First-principles data

bare silicon (001) wafer surface, 2×1 reconstructed, reaction Ga (adatom) + Si (top layer) → Ga (top layer) + Si (adatom) (an adatom's exchange into the top layer), 2.36 nm² simulation cell; r²SCAN+rVV10 (remark: not checked against measurements; a bare dimer is flat rather than buckled in some state); reaction energy (ΔE_rxn) 0.57 eV; ΔEr (product at best site found) 0.05 eV
the reaction Al(N(CH3)2)(CH3)2* → Al(N(CH3)2)(CH3)* + CH3* on Mo(110); RPBE//rev-vdW-DF2 (remark: this method puts whole depositions too far uphill); ΔE_rxn (species adsorbed separately) -0.53 eV
a-SiO2 with an OH site density of 4.1 sites/nm², reaction O-[C5H13O2Si]* + Hf(MeCp)2Me(OMe) → O-Hf(MeCp)2(OMe)* + [C5H13O2Si]Me (Hf(MeCp)2Me(OMe) = methoxo(methyl)bis(methylcyclopentadienyl)hafnium) at a full inhibitor layer of trimethoxy(propyl)silane (bound by Si(nPr)(OMe)3 + H* → SiC5H13O2* + CH4O; 2.8 per nm²), less one molecule per cell,, 1.45 nm² periodic slab model; rev-vdW-DF2//r²SCAN+rVV10 (remark: not checked against measurements; a spectator ligand has slipped on or left its metal; one patch of a glass that a learned potential made; the slab has a lower form); reaction energy from the separated reactants to the adsorbed products 0.39 eV
otherwise adsorbate-free Ge(001)-2×1 at +1.5% in-plane strain, reaction SiH2* → SiH* + H* (decomposition of an adsorbed fragment; the group's H moves to a surface Ge atom that is bonded to its site) bridging neighbouring atoms of two dimers in one row (Ge and Ge), 2.64 nm² simulation cell; HSE06-D3(BJ)//r²SCAN+rVV10 (remark: not checked against measurements); ΔEr (product at best site found) -0.39 eV
otherwise clean Si(001)-2×1 with one As atom in the nearest like top site not bonded to the site, reaction Cl* + H* → HCl(g) (recombinative desorption) at the two atoms of one dimer (Si-Cl and Si-H), 2.36 nm² simulation cell; RPBE//r²SCAN+rVV10 (remark: not checked against measurements); ΔE to the non-interacting products (reaction energy) 2.38 eV; ΔE_rxn (adsorbed products, before desorption) 2.52 eV; energy required to desorb the gaseous product -0.14 eV
forward step Al(N(CH3)2)* → Al* + N(CH3)2* on the mixed Al/Sc-terminated Al3Sc(111) surface; rev-vdW-DF2 (remark: this method puts whole depositions too far uphill); ΔE_rxn (species adsorbed separately) 0.00 eV
the reaction Co(CH2CHCH2)(CO)* → Co(CO)* + CH2CHCH2* on Co(0001); RPBE//rev-vdW-DF2 (remark: this method puts whole depositions too far uphill); ΔE_rxn (species adsorbed separately) 0.19 eV
non-crystalline Si3N4, reaction Si-N + HF → Si-F + H-N of one molecule with one Si-N bond, for cleavage of one 1.66 Å bond selected for a low transition-state energy, where the attacked Si has 4 N neighbors and the departing N has 3 Si neighbors, with angles of 113° and 121° to the bond at that N; PBE0-D3(BJ) on r²SCAN+rVV10 geometries (remark: the same calculation in r2SCAN+rVV10 missed its lab check on reaction energies; a learned potential made the glass; the attacked bond doesn't fully break); reaction energy relative to the gas-phase molecule and the pristine glass (negative = exothermic) -1.58 eV
reaction Al(C2H5)(Cp)* → Al(Cp)* + C2H5* on Al-terminated θ-CuAl2(001); RPBE//rev-vdW-DF2 (remark: this method puts whole depositions too far uphill; a bond is so stretched that an adsorbate may be little more than its pieces); ΔE_rxn (species adsorbed separately) -0.45 eV
clean (110) surface of tungsten, reaction WCl5 → WCl4* + Cl* at a full inhibitor layer of (dimethylamino)trimethylsilane (bound by SiMe3(NMe2) → SiC5H14N* + ½ H2; 2.0 per nm²), less one molecule per cell,, 1.48 nm² periodic slab model; r²SCAN+rVV10 (remark: not checked against measurements; other bonds change too); reaction energy from the separated reactants to the adsorbed products -7.22 eV
Ta(CH3)3Cl2* + H* → Ta(CH3)2Cl2* + CH4* on Al-terminated Al3Ta(110); RPBE//rev-vdW-DF2 (remark: this method puts whole depositions too far uphill; an adsorbed state has a lower form, perhaps behind a barrier); ΔE_rxn (species adsorbed separately) -1.84 eV
FSG (SiOF) with 7 at.% F (modeled as Si36F8O68), reaction Si-F + HF → Si-F + HF of one molecule with one Si-F bond, at one 1.58 Å bond picked for a low transition state, with the attacked Si bonded to F at 1.58, O at 1.60, O at 1.61 and O at 1.61 Å, and the leaving F to Si at 1.58 Å, the 2nd of 2 such; PBE0-D3(BJ) on r²SCAN+rVV10 geometries (remark: the same calculation in r2SCAN+rVV10 missed its lab check on reaction energies; the glass is a bond-switching model; an exchange, so it measures only a rearrangement of the glass); reaction energy (relative to the gas-phase molecule and pristine glass, by-product in the gas phase, negative if exothermic) 0.00 eV
a-TiO2 with an OH site density of 4.1 sites/nm², reaction O-H* + HfCl4 → O-HfCl3* + HCl at a full inhibitor layer of butylphosphonic acid (bound by BuPO3H2 + OH* → PC4H10O3* + H2O; 3.4 per nm²), less one molecule per cell,, 1.46 nm² periodic slab model; r²SCAN+rVV10 (remark: not checked against measurements; one patch of a glass that a learned potential made; the reference layer relaxed to a lower form); ΔE, separated reactants → separated products 1.23 eV
organosilicate glass (SiCOH) with 25% of its bridges as Si-CH2-Si (Si32C16O48H32 model), reaction Si-C + H2O → Si-OH + H-C of one molecule with one Si-C bond, single typical site: bond length 1.87 Å, Si under attack with 2 O and 2 C neighbors, departing C with 2 H and 2 Si neighbors and angles to the bond of 108°, 108° and 120°; rev-vdW-DF2 on r²SCAN+rVV10 geometries (remark: the same calculation in r2SCAN+rVV10 missed its lab check on reaction energies; the glass is a bond-switching model); reaction energy relative to the gas-phase molecule and the pristine glass (negative = exothermic) -0.27 eV
NbBr4(ads) → NbBr3(ads) + Br(ads) on Si-terminated NbSi2(10-12); rev-vdW-DF2 (remark: this method puts whole depositions too far uphill; the surface itself rearranges); ΔE_rxn (species adsorbed separately) -0.60 eV
the reaction Ni(dmap)2* + O* → Ni(CH3N(CH3)CH2C(CH3)O)(dmap)* + OH* on Ni(111), dmap: 1-dimethylamino-2-propoxide; optB88-vdW//rev-vdW-DF2 (remark: this method puts whole depositions too far uphill); ΔE_rxn (species adsorbed separately) 0.09 eV
clean (0001) surface of ruthenium, reaction AlMe2(OiPr) → AlMe(OiPr)* + Me* (AlMe2(OiPr) = isopropoxodimethylaluminium) at a full inhibitor layer of bis(dimethylamino)dimethylsilane (bound by SiMe2(NMe2)2 → SiC6H17N2* + ½ H2; 1.9 per nm²), less one molecule per cell,, 1.57 nm² periodic slab model; optB88-vdW//r²SCAN+rVV10 (remark: not checked against measurements); reaction energy from the separated reactants to the adsorbed products -1.92 eV
Si(100)-(2×1), with one F on each dimer atom, etch step (*Si)2(*SiF)Si• + BCl3(g) → (*Si)2(*SiF)SiCl + BCl2(g) (the dangling bond taking Cl from BCl3), 1.18 nm² cell; RPBE//r²SCAN+rVV10 (remark: not checked against measurements); E_rxn, isolated reactants to isolated products 1.03 eV
organosilicate glass (SiCOH) with one methyl group to three Si (modelled as Si30C10O55H30), reaction Si-CH3 + NH3 → Si-NH2 + CH4 of one molecule with one Si-CH3 bond, at one 1.83 Å bond picked as typical, with the attacked Si bonded to 3 O and 1 C, and the leaving C to 3 H and 1 Si at angles of 110°, 111° and 111° to the bond; rev-vdW-DF2 on r²SCAN+rVV10 geometries (remark: the same calculation in r2SCAN+rVV10 missed its lab check on reaction energies; the glass is a bond-switching model); reaction energy (relative to the gas-phase molecule and pristine glass, by-product in the gas phase, negative if exothermic) -0.59 eV
bare a-InGaZnO4 slab, etch step (*F)2(*O)2(*OH)GaF → the surface without it + GaF3(g) (GaF3 leaving; once the site has reacted with 3 HF), in-plane supercell area: 1.16 nm2; RPBE//r²SCAN+rVV10 (remark: not checked against measurements; one patch of a glass that a learned potential made; other bonds change too); ΔEr for forming the separated products 0.79 eV
CHC* + O* → C2* + OH* step on the (111) surface of Rh; rev-vdW-DF2 (remark: not checked against measurements); ΔE_rxn (species adsorbed separately) 0.85 eV
bare (100) face of TiN, reaction triazole → C2H2N3* + H* (by N-H scission, with the H going to the surface's N; triazole = 1,2,4-triazole), 1.16 nm² periodic slab model; RPBE//r²SCAN+rVV10 (remark: not checked against measurements); annealed-surface reaction energy, separated reactants to adsorbed products -0.30 eV
reaction Ta(N(CH3)2)2* → Ta(CH3NCH2)(N(CH3)2)* + H* on Si-terminated TaSi2(10-12); rev-vdW-DF2 (remark: this method puts whole depositions too far uphill); ΔE_rxn (species adsorbed separately) 0.04 eV
reaction CpH* → (Cp)* + H* on Al/Ni-terminated NiAl(110) precovered with 6.4 Al(CH3) per nm², periodic surface cell of 0.94 square nanometres; rev-vdW-DF2 (remark: not checked against measurements); ΔE_rxn (species adsorbed separately) 1.28 eV
non-crystalline CaMgSi2O6, reaction Si-O + H2O → Si-OH + H-O of one molecule with one Si-O bond, at one 1.61 Å bond chosen for a low-energy saddle point, where the Si under attack has 4 O neighbours and the leaving O has 1 Si and 3 Ca, its other bonds lying at 94°, 105° and 136° to this one; rev-vdW-DF2 on r²SCAN+rVV10 geometries (remark: the same calculation in r2SCAN+rVV10 missed its lab check on reaction energies; a learned potential made the glass; other bonds change too; the search is unsure in glasses with a metal; the attacked bond doesn't fully break); reaction energy relative to the gas-phase molecule and the pristine glass (negative = exothermic) 0.03 eV
breakdown of CCN already adsorbed on Al-terminated Al3Ti(110) into CN* and adsorbed C; rev-vdW-DF2 (remark: not checked against measurements); ΔE_rxn (species adsorbed separately) 1.23 eV
SiH2CH2CHCH2* dissociation into CH2CHCH2* and SiH2* on the Co/Si-terminated CoSi2(110) surface; rev-vdW-DF2 (remark: not checked against measurements); ΔE_rxn (species adsorbed separately) 0.41 eV
elementary step CO2* → CO* + O* on the Si-terminated (011) surface of PtSi (axes b < a < c); r²SCAN+rVV10//rev-vdW-DF2 (remark: not checked against measurements; the surface itself rearranges); ΔE_rxn (species adsorbed separately) 0.15 eV
CH3C(CH3)NC(CH3)NC(CH2)CH2* dissociation to CH3C(CH2)NC(CH3)NC(CH2)CH2* + H* at the (111) surface of copper; optB88-vdW//rev-vdW-DF2 (remark: not checked against measurements); ΔE_rxn (species adsorbed separately) 0.14 eV
surface reaction CH3CH2CH2_ads → CH3CHCH2_ads + H_ads on NiSi(111), Ni/Si termination; RPBE//rev-vdW-DF2 (remark: not checked against measurements); ΔE_rxn (species adsorbed separately) 0.04 eV
clean C54-TiSi2(001) surface, reaction MoCl5 → MoCl4* + Cl* at a full inhibitor layer of acetylacetone (enol) (bound by Hacac → C5H7O2* + H*; 2.6 per nm²), less one molecule per cell,, 1.57 nm² periodic slab model; optB88-vdW//r²SCAN+rVV10 (remark: not checked against measurements; other bonds change too; the inhibitors move aside, over an unknown barrier; the slab has a lower form); reaction energy from the separated reactants to the adsorbed products -5.76 eV
NH2/NH3-terminated AlN(0001), with NH2 on 3/4 and NH3 on 1/4 of the topmost Al atoms, reaction N-H* + Ru(cymene)(chd) → N-Ru(chd)(cymene·H)* (Ru(cymene)(chd) = (1,3-cyclohexadiene)(p-cymene)ruthenium), 1.00 nm² periodic slab model; optB88-vdW//r²SCAN+rVV10 (remark: not checked against measurements; the path runs on past a lower product; the polar slab has an unscreened field); reaction energy from the separated reactants to the adsorbed products 0.93 eV